[r²SCAN] amorphous InGaZnO₄ (a-InGaZnO₄), O atom (bonded to 1 In, 2 Ga and 1 Zn; 2.86 Å from the defect) at interstitial H (charge -1; as H on metal; nearest metals Ga at 1.6 Å, Zn at 1.8 Å, Zn at 2.9 Å, Ga at 3.1 Å and Zn at 3.5 Å) (remark: not checked against measurements; a learned potential made the glass; usually not the lowest form at this charge; includes a lasting rearrangement of the glass; without the cell's charged background, about 0.2 eV higher per unit of positive charge; with the core hole its sign may differ): initial-state O 1s core-level binding energy shift relative to the O average in the defect-free film = 0.28 eV, initial-state O 1s core-level binding energy shift relative to the same atom in the defect-free structure = -0.18 eV